Simulation summary

compound, space group, system, theory, remark, result
α-cristobalite SiO2(101) with 4.9 single silanols per nm², -, "surface O atom (bonded to Si, and to Mo of the adsorbate; 0.4 Å below the adsorbate-free surface's top heavy atom) beside the adsorbed product of the step O-MoCl4* + N2H4 → O-MoCl3(NHNH2)* + HCl (earlier: MoCl5 binds at O-H and loses Cl as HCl), coverage 0.61 per nm²", PBEsol ΔSCF on r2SCAN+rVV10 geometries, "its lab check passed, but had no case like this; the product may have lower forms", "O 1s BE (vs. E_vac of the adsorbate-free surface, one-point calibration to experiment) 537.46 eV; ΔE_B(O 1s) relative to the substrate line -0.49 eV"
anatase (TiO₂), -, "iron incorporated on the titanium sublattice (FeTi), charge +1, spin 3/2, about D2d symmetry, nucleus: Ti with 6 O at 1.91 to 2.01 Å, 3.8 Å from the atom with the most spin, mean of 4 alike", PBEsol on HSE06 geometries, "not checked against measurements; a lower, rearranged state exists", nuclear quadrupole coupling constant C_Q of ⁴⁷Ti 15.8 MHz
interstitial N atom at the (101) twin interface of TiSi₂ (C54), -, "Γ = 1/0.80 atoms/nm², orthorhombic axes labelled so that a < b < c", RPBE, not checked against measurements, "Rice-Wang change in cleavage work per impurity atom (negative when embrittling), impurity at its minimum-energy site on either cleaved surface -2.04 eV"
Si(100)-2×1 fully covered by H–Si–Si–OH dimers with the same orientation along the row, -, "reaction Si-H* + aniline → Si-NHPh* + H2, lateral cell area 1.18 nm², under 10 Pa of gas", transition-state theory on ωB97M-V//r2SCAN+rVV10, r2SCAN+rVV10 missed its lab check on sticking probabilities; with estimated vibrations, log10[k(250 °C)/s⁻¹] for the adsorbed precursor state reacting -4.3
gaseous OsI4, -, name: osmium tetraiodide, PBE0-D3(BJ)//ωB97X-D3(BJ), -, quintet energy relative to the singlet without ZPE or thermal corrections 0.18 eV; electronic energy of the triplet state with respect to the singlet state 0.29 eV
amorphous InGaZnO4 (cooled at 3 K/ps), -, "O atom (neighbours Ga at 1.88 Å (which has 4 O), Ga at 1.94 Å (4 O), Zn at 2.18 Å (4 O), In at 2.31 Å (5 O); 2.68 Å from the defect) at an O vacancy (charge +2; the missing O was bonded to 1 In, 2 Ga and 1 Zn; nearest metals In at 2.2 Å, Zn at 2.4 Å, Ga at 2.5 Å, Ga at 2.8 Å and In at 3.1 Å), 1 eV broadening, energy scale calibrated to ZnO's measured peak", LAK with a full core hole on r2SCAN geometries, not checked against measurements; a learned potential made the glass, peak absorption cross section at the oxygen K edge (1st peak out of 3) 1.18 Mb; O K-edge XAS peak cross-section (peak 2 of 3) 0.73 Mb; absolute height of the 3rd of 3 oxygen K-edge absorption peaks 0.39 Mb
amorphous Si₃N₄ surface with 4.3 NH₂ and 4.3 NH groups per nm², -, "Al atom (bonded to 2 C and Cl, and to N of the surface) of intact adsorbed AlMe2Cl, θ = 0.86 nm⁻²", r2SCAN ΔSCF on r2SCAN+rVV10 geometries, "its lab check passed, but had no case like this; one small patch, and a learned potential made the glass; the surface is metastable, as it has a lower form; its calibration, in a metal, may not carry over", "Al 2p3/2 BE (vs. E_vac of the adsorbate-free surface, one-point calibration to experiment) 77.02 eV"
"hydroxylated wurtzite ZnO(10-10), with 3.0 terminal OH, 3.0 bridging OH and 3.0 H2O per nm²", -, surface O atom (bonded to 2 H and Zn; donating 2 H bonds to O; level with the surface's top heavy atom; one of 4 alike), PBEsol ΔSCF on r2SCAN+rVV10 geometries, -, binding energy E_b of the oxygen 1s level with respect to the vacuum level on a scale anchored to one measured peak 537.17 eV; ΔE_B(O 1s) relative to the substrate line 2.12 eV
neon–thallium neutral-atom pair in isolation, -, "lowest state found, impact parameter b = 0, vs. E_cm", scalar-relativistic r2SCAN, not checked against measurements, turning-point distance for a collision energy of 300 eV 0.765 Å; turning-point distance for a collision energy of 1000 eV 0.537 Å; turning-point distance for a collision energy of 3000 eV 0.3664 Å
amorphous oxide with a metal composition of In:Ga:Zn = 3:1:2, -, "In atom (bonded to 6 O at 2.14 to 2.29 Å), pristine, quenched model 4", HSE06 on r2SCAN geometries, "such values missed their lab check, which had only other elements; a learned potential made the glass", indium-115 quadrupolar coupling C_Q 174 MHz
gas-phase reaction SiH2(NEt2)2 → SiH(NEt2) + HNEt2, -, -, ωB97M(2)//PBE0-D3(BJ), not checked against measurements, "ΔH‡ (298 K), one step 282.2 kJ mol⁻¹"
solid Mo(C16H20)(Me)2 (C16H20 has SMILES CC(C)(c1ccc[cH-]1)C(C)(C)c1ccc[cH-]1), -, "P21/c molecular solid, 4 f.u. in each primitive cell, hypothetical packing borrowed from the analogous tungsten compound", PBE0-D4//rev-vdW-DF2, the same calculation in rev-vdW-DF2 missed its lab check on differences between like compounds, electronic energy change on sublimation (no vibrational terms) 100.2 kJ mol⁻¹; heat of sublimation at 298 K (approximated as static energy − 2RT) 95.2 kJ mol⁻¹; dispersion component (D4) of the static energy of sublimation 112.4 kJ mol⁻¹
gas-phase ion-pair formation e⁻ + MeN=CH2 → H2CN⁺ (rearranged) + CH3⁻ + e⁻, -, parent molecule: N-methylmethanimine, r2SCAN-D4//ωB97X-D3(BJ), not checked against measurements, thermochemical reaction threshold ΔE(0 K) 10.55 eV
gaseous BH2F, -, name: fluoroborane, ωB97M-V//ωB97X-D3(BJ), -, positive-ion energy change on relaxing from the neutral's geometry -0.58 eV
pristine AlN(101̄0), -, "surface N atom (bonded to 3 Al, and to Al of the adsorbate; level with the adsorbate-free surface's top heavy atom; one of 2 alike) beside reacted AlCl3 (split into AlCl2 (on Al and N) and Cl (on Al)), θ = 1.08 nm⁻²", r2SCAN+rVV10, other products may be lower, shortest N–Al bond 1.88 Å; d_max(N–Al) 1.91 Å; bond length between surface N and adsorbate Al 1.89 Å
4H-SiC, P63mc, "Be on C's site, on the 2a site with 4 Si neighbours at a mean 1.89 Å", r2SCAN with HSE06 band edges, -, "E_ZPL (hole capture, initial charge -1) 1.81 eV; Franck-Condon shift d_FC for capture of a hole by a center of charge -1 0.37 eV; mean phonon energy of the q → q + 1 hole-capture transition with q = -1 79 meV; S (Huang–Rhys, lower bound) for h⁺ capture at q = -1 4.7; classical barrier ΔE_b for non-radiative hole capture in the -1 charge state 1.38 eV; PL band width W(300 K) for hole capture by the -1 state 0.42 eV"